BaSrNiGa [R3m], at 2 GPa by HSE03 => minimum optical phonon frequency ω<sub>min</sub> at the Γ point (imaginary modes negative) 51.84 cm^-1
Ga<sub>2</sub>ZnTe<sub>4</sub> [R-3m, no. 166] by HISS+SOC => computed electronic band gap 0.83 eV; vs observed: Ga2ZnTe4 (defect chalcopyrite, I-4): band gap 1.35 eV (298 K, structure assignment uncertain)
AuRh [I4<sub>1</sub>/amd, no. 141], lattice fixed to that of RhPt by HSE06 hybrid DFT => computed electronic band gap 0.00 eV
Al<sub>3</sub>Ga<sub>3</sub>InAs<sub>7</sub> [R3m, no. 160] by r2SCAN meta-GGA => atomic volume 23.6 A^3/atom
Al<sub>2</sub>PtCu [Cmmm, no. 65] by r2SCAN meta-GGA => formation energy from the elements -0.65 eV atom⁻¹
Pd<sub>3</sub>Ti<sub>2</sub> [C2/m, no. 12] by vdW-DF3-opt1 => density of electronic states g(E) within roughly 0.2 eV on either side of the Fermi level 1.055 states/eV per atom
Zr2MoAu [Fm-3m], +1% biaxial strain in the (001) plane by r2SCAN meta-GGA => minimum optical phonon frequency ω<sub>min</sub> at the Γ point (imaginary modes negative) 121.0 cm^-1
InMoO4F [C2/m], at 3 GPa by HSE06 hybrid DFT => computed electronic band gap 5.36 eV
ScSbSe<sub>3</sub> [P2<sub>1</sub>/m, no. 11] by DFT (PBEsol) (remark: doubtful) => average high-frequency dielectric constant 13.57, long-wavelength refractive index n<sub>∞</sub> averaged over polarisation directions 3.684
Zn<sub>6</sub>Pd<sub>3</sub>TiZr<sub>2</sub> [Imm2, no. 44] by SevenNet-0 (machine-learned potential) => atomic volume 16.0 A^3/atom
Sr2Rh [Fm-3m] by r2SCAN meta-GGA (remark: doubtful: the average over energy may be far from the value at the Fermi level itself, and can even change the other way) => density of electronic states g(E) within roughly 0.2 eV on either side of the Fermi level 0.948 states/eV per atom
ZrSc<sub>2</sub>In<sub>2</sub> [I4/mmm, no. 139] by AM05 => density of electronic states g(E) within roughly 0.2 eV on either side of the Fermi level 1.058 states/eV per atom
NbTl<sub>2</sub>RbSe<sub>4</sub> [I-42m, no. 121] by TPSS => atomic volume 33.5 A^3/atom
AlCo [P4/mmm, no. 123] by MS0 => density of electronic states g(E) within roughly 0.2 eV on either side of the Fermi level 0.360 states/eV per atom, average v<sub>F</sub> 2.609 10⁵ m/s
LiInSSe [I212121] by DFT (PBEsol) => formation energy from the elements -0.90 eV atom⁻¹
Ba2LuAsO6 [Fm-3m] by vdW-DF2 => bulk modulus B<sub>0</sub> 127 GPa
CdPd<sub>3</sub> [Pmm2, no. 25] by DFT (PBEsol) => density ρ 11.58 g/cm³, ⟨d<sub>NN</sub>⟩ 2.740 Å, cell parameter a 2.852 Å, unit cell dimension b 4.583 Å, c-axis length 4.738 Å, mean distance between the cadmium site and the 12 closest atoms 2.803 Å
Sr<sub>4</sub>BaN<sub>2</sub>Se<sub>2</sub> [C2/m, no. 12] by PBEsol0 => computed electronic band gap 2.21 eV
2H-SnS<sub>2</sub>, under biaxial strain of -3% in the (0001) plane by r²SCAN+D3(BJ) => computed electronic band gap 1.76 eV; vs observed: unstrained SnS2 (P-3m1): band gap 2.2 eV (298 K, direct)
Be<sub>2</sub>HgSSe<sub>2</sub> [P3m1, no. 156] by PET-MAD-S 1.6 (machine-learned potential) => minimum optical phonon frequency ω<sub>min</sub> at the Γ point (imaginary modes negative) 36.23 cm^-1
Li<sub>2</sub>GeMoN<sub>4</sub> [I-4, no. 82], under biaxial strain of -1% in the (001) plane by DFT (PBEsol) => minimum optical phonon frequency ω<sub>min</sub> at the Γ point (imaginary modes negative) 230.7 cm^-1
OF2 [I41/amd] by PBEsol+D3 => atomic volume 14.3 A^3/atom
ZrKCs<sub>2</sub>OBr<sub>5</sub> [I4mm, no. 107] by DFT (PBEsol) (remark: doubtful) => effective mass of electrons 1.64 m0
Mo<sub>2</sub>SiGe [Pmmm, no. 47] by DFT (PBEsol) (remark: without LO-TO splitting) => highest-frequency Γ mode without LO–TO splitting 350 cm^-1